Computed values

r²SCAN+rVV10 predicts that a Si dangling bond (backed by three O) near the interface of SiO2 on the polar faces of 4H-SiC (4.6 Å into the amorphous SiO2 from interface 1, the Si face, (0001), of 4H-SiC against SiO2, total charge 0, reaction: Si• + H2O → Si-OH + H) (remark: one path at one site in one model; a higher saddle may be missing; more than one step, with one saddle converged; not checked against measurements) has a transition-state energy relative to the isolated neutral dangling bond and gas-phase H2O of 0.13 eV.

LDA on r²SCAN+rVV10 geometries predicts that an unsupported (001) nanosheet comprising 6 cationic layers of orthorhombic Pca21-Hf0.5Zr0.5O2 (polar axis ∥ c, alternating Hf/Zr planes, 4 H2O added per face per 26 Å², +/− faces from as-cut P) (remark: not checked against measurements) has an energy of the parent bulk crystal relative to the bulk monoclinic (P21/c) phase of 43.9 meV per cation.

DFT (r2SCAN) gives a Ga atom (bonded to 4 O; 3.51 Å from the defect) at interstitial H (charge +1; as a hydroxyl; nearest metals Ga at 2.3 Å, Zn at 2.4 Å, Ga at 3.3 Å, Zn at 3.3 Å and Zn at 3.4 Å) in amorphous multicomponent oxide with In, Ga and Zn cations in a mole ratio of 1:3:2 (remark: not checked against measurements; a learned potential made the glass; without the cell's charged background, about 0.2 eV higher per unit of positive charge; with the core hole its sign may differ) an initial-state contribution to the Ga 1s binding energy shift from the average over Ga atoms in the defect-free film of 0.39 eV and a Ga 1s binding energy shift without final-state effects, relative to the same atom in the absence of the defect of 0.14 eV.

ωB97M-V//ωB97X-D3(BJ) predicts that the gas-phase dissociative electron attachment e⁻ + Zn(NMe2)2 → Zn(NMe2) + NMe2⁻ (remark: not checked against measurements) has a minimum energy thermochemically required for the reaction at 0 K of 2.50 eV.